Simulation summary

Task: estimate the DFT (PBEsol) result for a neutral Ga vacancy (site 2 of 4) in Y2AgGa9 (P4/mmm) (24-atom cell, from the pure elements) (remark: doubtful).
Answer: energy of formation 1.3 eV

Task: estimate the HSE06 hybrid DFT result for a neutral Pt vacancy (5-fold site) in Ca2Pt3AlGe4 (P-4m2) (30-atom cell, from the pure elements) (remark: doubtful: it includes the strain energy of another functional's geometry).
Answer: energy of formation 2.1 eV